Computed values

Task: estimate the TASK result for a Ge monovacancy near the interface between HfO2 and Ge(001) (3.2 Å into the Ge from interface 1, the upper (001) face of Ge against HfO2, at a site bonded to 4 Ge) (remark: one site in one model; includes a wider rearrangement of the stack; not converged with the cell's size; an unsure charge correction; the same calculation in HSE06 missed its lab check).
Answer: transition level above valence band of Ge (+1/-1) 0.62 eV

Q: What does HSE give for a germanium dangling bond back-bonded to three germanium atoms near the interface of GeO2 with Ge(110) (0.9 Å into the Ge from interface 1) (remark: one site in one model; one charge is only metastable; this method failed its lab check on Si and SiC)?
A: The transition level above valence band of Ge (+1/0) is -0.23 eV.

Task: estimate the TASK result for near-interface H interstitial in SiO2/Ge(001) (2.4 Å into the amorphous SiO2 from interface 2, bonded to 1 O at charge +1, bonded to 1 H at charge -1) (remark: one site in one model; one charge is only metastable; the defect moves or rebonds away from this site; its depth differs with its charge; the same calculation in HSE06 missed its lab check).
Answer: transition level above valence band of Ge (+1/0) -0.33 eV and transition level above valence band of Ge (+1/-1) -0.28 eV